Simulation summary

- D1a WNi₄: DFT (PBE) net magnetization 0.0 μ_B/atom
- LiMn₂As₂ (space group I4/mmm): r2SCAN meta-GGA largest local moment 3.66 Bohr magnetons, saturation magnetisation μ_0M_s 0.00 T, magnitude of the spin polarization at the Fermi level 0.0 %, FM stabilisation energy against the most favourable competing order -303 meV per magnetic atom
- Sr₄Fe₂O₇ (space group C2/m): r2SCAN+U enthalpy of formation -2.6 eV/atom
- Tl₂SiTeO₆ (space group P3̄1c), compare: mixture: DFT (PBEsol) volume calculated with the PBEsol functional 16.60 Å3/atom, energy of formation ΔEf (GGA-PBEsol) -1.501 eV/atom